DFT-PBEsol predicts that tetragonal Sr4Sb2O (I4mm, #107) has a mean electron effective mass of 0.20 electron masses.